Task: estimate the transition-state theory on optB88-vdW//r2SCAN+rVV10 result for (cyclopentadienyl)tris(dimethylamido)hafnium adsorbed on bare noncrystalline HfO2 (1.19 nm² supercell) (remark: not checked against measurements; crowded by its periodic images; one patch of a glass that a learned potential made).
Answer: activation energy of non-dissociative desorption at 250 °C (Arrhenius) 2.74 eV, log10 of the molecular desorption rate constant in s⁻¹ at 150 °C -8.9, log10 of the molecular desorption rate constant in s⁻¹ at 250 °C -2.6, log10 of the molecular desorption rate constant in s⁻¹ at 350 °C 1.6 and log10 of the molecular desorption rate constant in s⁻¹ at 450 °C 4.6

Q: What does transition-state theory on rev-vdW-DF2//r2SCAN+rVV10 give for H2 adsorbed on methylated amorphous SiO2 (a model of SiOCH), with 2.8 Si-CH3 and 1.4 OH per nm², carrying the product of Mo(CO)6 → Mo(CO)5* + CO (1.45 nm² supercell) (remark: not checked against measurements; one patch of a glass that a learned potential made; the slab may have a lower form)?
A: The activation energy of non-dissociative desorption at 250 °C (Arrhenius) is 0.01 eV, the log10 of the molecular desorption rate constant in s⁻¹ at 150 °C is 12.3, the log10 of the molecular desorption rate constant in s⁻¹ at 250 °C is 12.4, the log10 of the molecular desorption rate constant in s⁻¹ at 350 °C is 12.4 and the log10 of the molecular desorption rate constant in s⁻¹ at 450 °C is 12.4.